Simulation summary

DFT (r2SCAN) run on orthorhombic Zr₂Rh₃Pd₃ [Pmmm] finished: formation energy = -0.76 eV/atom
r2SCAN+rVV10 run on monoclinic Th₂Os₂Ga [C2/c] finished: formation energy = -0.43 eV/atom